{"formula": "Ag4Zn5", "sg": "I4/mmm", "case": "(100) surface, 16.5 Å film", "xc": "r²SCAN", "average DOS within approximately ±0.2 eV of the Fermi level [states/eV per atom]": 0.296}
{"formula": "Ba3SrPt4Te4", "sg": "C2/m", "xc": "r²SCAN", "shear modulus (VRH average) [GPa]": 27.07, "E_VRH [GPa]": 71.10, "ΔH_mix relative to BaPtTe (P63/mmc) and SrPtTe (P63/mmc) [meV per atom]": 4.679, "Poisson's ratio (Voigt–Reuss–Hill average)": 0.313, "longitudinal wave velocity of the polycrystalline aggregate [km s⁻¹]": 3.387, "polycrystalline shear wave velocity [km s⁻¹]": 1.767}
{"formula": "YAlGeO5", "sg": "Pbam", "xc": "PBEsol", "ΔH_f [eV atom⁻¹]": -2.8}
{"formula": "In₂GaAs₂Sb(101̄0) surface", "sg": "P3̄m1", "case": "3.4 Å thin film", "xc": "HSE06", "electron work function [eV]": 4.4}
{"formula": "strontium platinum arsenide SrPt₄As₆", "sg": "C2/c", "case": "As-site Si (site 2 of 3), sublattice concentration 1/24", "xc": "N12", "remark": "doubtful: it includes the strain energy of another functional's geometry", "substitution energy [eV]": 0.5}
{"formula": "B2 PdCu", "case": "Pd-site Mg, 25% Mg doping", "xc": "r²SCAN", "cell length a [angstrom]": 2.993, "⟨d⟩ from the doped site to its 8 NNs [angstrom]": 2.592, "ΔV_atom/V_atom [%]": 1.351}
{"formula": "titanium tantalum carbide Ti₃TaC", "sg": "C2/m", "case": "C-site P, sublattice concentration 1/6", "xc": "r2SCAN+SOC", "average DOS within approximately ±0.4 eV of the Fermi level [states/eV per atom]": 0.938}
{"formula": "CeCuOTe", "sg": "P4/nmm", "xc": "MACE-MPA-0 (machine-learned potential)", "V/N [Å³ per atom]": 20}
{"formula": "titanium tin platinum selenide TiSnPtSe₆", "sg": "P312", "case": "atomically thin sheet, layer count 1", "xc": "r2SCAN+rVV10", "ΔH_f [eV atom⁻¹]": -0.6}
{"formula": "barium iridium nickel silicide BaIrNiSi₂", "sg": "I4̄m2", "case": "(100) surface plane, 6.0 Å thin film", "xc": "HSE06", "computed electronic band gap [eV]": 0.0}
{"formula": "ScHf2Zr3N6", "sg": "C2/m", "case": "(010) surface, 14.4 Å film", "xc": "HSE06", "remark": "doubtful: it includes the strain energy of another functional's geometry", "surface energy σ [J/m2]": 3.1}
{"formula": "GaBiO4", "sg": "Cmmm", "case": "(010) surface, 10.1 Å film", "xc": "r²SCAN", "computed electronic band gap [eV]": 0.5}
{"formula": "CuGe₂P₃(010) surface", "sg": "Cc", "case": "11.3 Å thin film", "xc": "r²SCAN", "electron work function [eV]": 4.8}
{"formula": "AgPdAl3", "sg": "P3m1", "xc": "HSE03+SOC", "computed electronic band gap [eV]": 0.0}
{"formula": "intermetallic Zn₇Al", "sg": "C2/m", "case": "neutral Zn vacancy (next to 4 Al and 8 Zn), cell size N_atoms = 32", "xc": "OFR2", "average DOS within approximately ±0.4 eV of the Fermi level [states/eV per atom]": 0.325}
{"formula": "W₂Re₂SSe₇", "sg": "P1", "case": "neutral Se vacancy (site 6 of 7), cell size N_atoms = 24", "xc": "HSE06", "average DOS within approximately ±0.4 eV of the Fermi level [states/eV per atom]": 0.197}
{"formula": "CdInPS(112̄0) surface", "sg": "R3m", "case": "4.1 Å thin film", "xc": "PET-OMat-S+D3(BJ) (machine-learned potential)", "surface energy σ [J/m2]": 0.6}
{"formula": "intermetallic Mg₂PdAu₆(010) surface", "sg": "C2/m", "case": "3.9 Å thin film", "xc": "PBEsol", "average DOS within approximately ±0.2 eV of the Fermi level [states/eV per atom]": 0.389}
{"formula": "gold indium germanide Au₅InGe", "sg": "P4/mmm", "xc": "r2SCAN+SOC", "average DOS within approximately ±0.4 eV of the Fermi level [states/eV per atom]": 0.308}
{"formula": "CdZnSeTe", "sg": "Pmm2", "case": "Cd-site In, 12.5% In doping", "xc": "LDA", "computed largest energy gap near the Fermi level [eV]": 0.315, "computed HOMO-LUMO energy gap ΔE_HL [eV]": 0.000}
{"formula": "HgZn₃S₃Te", "sg": "Cm", "case": "Hg-site In, sublattice concentration 1/4", "xc": "HSE06", "computed HOMO-LUMO energy gap ΔE_HL [eV]": 0.000}
{"formula": "intermetallic Mg₂PdAu₄Zn", "sg": "P4/mmm", "xc": "r²SCAN", "average DOS within approximately ±0.4 eV of the Fermi level [states/eV per atom]": 0.287}
{"formula": "titanium molybdenum carbide Ti₄MoC₄", "sg": "I4/m", "case": "(100) surface plane, 10.1 Å thin film", "xc": "r²SCAN", "nearest-neighbor distance averaged over all atoms [angstrom]": 2.034, "vertical distance between the film's topmost and bottommost nuclei [angstrom]": 9.500, "shortest interatomic contact [angstrom]": 1.944}
{"formula": "ordered Cd₀.₇₅Hg₀.₂₅Te(112̄0) surface", "sg": "P3m1", "case": "9.2 Å thin film", "xc": "LDA", "remark": "doubtful: it includes the strain energy of another functional's geometry", "surface energy σ [J/m2]": 0.3}
{"formula": "intermetallic Fe₃Co₂", "sg": "I4/mmm", "xc": "EAM (force field)", "shear modulus (VRH average) [GPa]": 71.04, "E_VRH [GPa]": 188.8, "elastic modulus C11 [GPa]": 221.9, "elastic modulus C12 [GPa]": 164.2, "elastic modulus C13 [GPa]": 164.4, "elastic modulus C33 [GPa]": 224.2}
{"formula": "calcium manganese fluoride CaMnF₆", "sg": "C2/m", "case": "(010) surface plane, 8.6 Å thin film", "xc": "PBEsol", "electron affinity [eV]": 6.4}
{"formula": "Au7Zn", "sg": "Fm-3m", "case": "Ga substituting for Zn, 1 in 4", "xc": "HSE06", "average DOS within approximately ±0.4 eV of the Fermi level [states/eV per atom]": 0.260}
{"formula": "magnesium mercury zinc sulfide Mg₂HgZnS₄", "sg": "P3m1", "case": "(112̄0) surface plane, 9.9 Å thin film", "xc": "PET-MAD-S 1.6+D3(BJ) (machine-learned potential)", "surface energy σ [J/m2]": 0.6}
{"formula": "lanthanum platinum aluminum silicide LaPtAlSi₂", "sg": "I4mm", "case": "(100) surface plane, 13.0 Å thin film", "xc": "r2SCAN+SOC", "electron work function [eV]": 3.9}
{"formula": "intermetallic La₃Pt₂CuIn₃(101̄0) surface", "sg": "P6̄2m", "case": "6.7 Å thin film", "xc": "AM05", "remark": "doubtful", "average DOS within approximately ±0.2 eV of the Fermi level [states/eV per atom]": 0.633}
{"formula": "Sn₂AsTe(112̄0) surface", "sg": "R3m", "case": "6.1 Å thin film", "xc": "PBEsol", "computed electronic band gap [eV]": 0.0}
{"formula": "TaMoSi₂C₄(112̄0) surface", "sg": "P3m1", "case": "6.3 Å thin film", "xc": "HSE06", "remark": "doubtful", "computed lowest direct band-gap energy E_dir [eV]": 0.210}